DFT results

Al4B6O15 in R3, no. 146
functional: DFT-HSE06
formation energy from the elements: -2.78 eV per atom

Mg4Te3Se in P-4m2
functional: HSE06+D3
formation energy from the elements: -1.07 eV per atom

ZnCuPt2 in P4/mmm, no. 123
functional: DFT-r2SCAN
formation energy from the elements: -0.41 eV per atom

Y4Cu4W7O32S in P1, no. 1
functional: DFT-HSE06
formation energy from the elements: -2.21 eV per atom

ZrMgN2 in R-3m, no. 166
functional: r2SCAN+rVV10
formation energy from the elements: -1.66 eV per atom

NiTa2P in P2_1/m, no. 11
functional: DFT-r2SCAN
formation energy from the elements: -0.75 eV per atom

NbTiSbO6 in P-1, no. 2
functional: DFT-r2SCAN
formation energy from the elements: -2.64 eV per atom

Sn2HgMgP4 in I-4, no. 82
functional: r2SCAN+rVV10
formation energy from the elements: -0.20 eV per atom

Al2AsP in P-4m2, no. 115
functional: r2SCAN+rVV10
formation energy from the elements: -0.66 eV per atom

Ho3AlC3 in Pnma
functional: r2SCAN+D4
formation energy from the elements: -0.49 eV per atom

Sr2As2O7 in C2/m
functional: DFT-r2SCAN
formation energy from the elements: -2.24 eV per atom

Zr2CSe MAX phase
functional: DFT-PBEsol
formation energy from the elements: -1.32 eV per atom

ZrGe in Fm-3m
functional: DFT-r2SCAN
formation energy from the elements: -0.86 eV per atom

hexagonal tungsten carbide in P-6m2, no. 187
functional: r2SCAN+rVV10
formation energy from the elements: -0.21 eV per atom
observed: formation enthalpy -40.47 kJ/mol (298.15 K)

potassium nitrite in P2_1/c, no. 14
functional: DFT-r2SCAN
formation energy from the elements: -0.98 eV per atom
observed: KNO2 (phase not stated): formation enthalpy -88.5 kcal/mol (298 K)

V2UO6 in P-31m, no. 162
functional: DFT-r2SCAN
formation energy from the elements: -3.01 eV per atom

Ni3W in Pmmn, no. 59
functional: r2SCAN+rVV10
formation energy from the elements: -0.07 eV per atom

A15 AuTi3, nonmagnetic calculation
functional: DFT-r2SCAN
formation energy from the elements: -0.39 eV per atom

NbSi23O48 in P1, no. 1
functional: DFT-r2SCAN
formation energy from the elements: -2.98 eV per atom

ZrNa2I6 in R-3, no. 148
functional: HSE06+D3
formation energy from the elements: -1.21 eV per atom

In2Ca3Cl8 in C2/m, no. 12
functional: r2SCAN+rVV10
formation energy from the elements: -2.21 eV per atom

AlAg2Li in Fm-3m, no. 225
functional: r2SCAN+rVV10
formation energy from the elements: -0.20 eV per atom

tellurium disulfide in R-3m, no. 166
functional: HSE06+D3
formation energy from the elements: 0.14 eV per atom

EuH in Fm-3m, no. 225
functional: DFT-r2SCAN
formation energy from the elements: -0.48 eV per atom

fluorite-type Sn2Pt
functional: DFT-r2SCAN
formation energy from the elements: -0.44 eV per atom

InSmS3 in Pnma, no. 62
functional: r2SCAN+rVV10
formation energy from the elements: -1.56 eV per atom

Sr2BaI6 in C2/c, no. 15
functional: DFT-r2SCAN
formation energy from the elements: -1.98 eV per atom

MgGeTeO6 in P4_2nm, no. 102
functional: r2SCAN+rVV10
formation energy from the elements: -1.86 eV per atom

GaMg2PN4 in Pc, no. 7
functional: DFT-r2SCAN
formation energy from the elements: -1.01 eV per atom

Al5Ni2Ta in I4/mmm, no. 139
functional: DFT-r2SCAN
formation energy from the elements: -0.50 eV per atom

InBa3Li3 in Cmcm, no. 63
functional: DFT-r2SCAN
formation energy from the elements: -0.17 eV per atom

Ba2BiSbO6 in C2/m, no spin
functional: r2SCAN+rVV10
formation energy from the elements: -2.32 eV per atom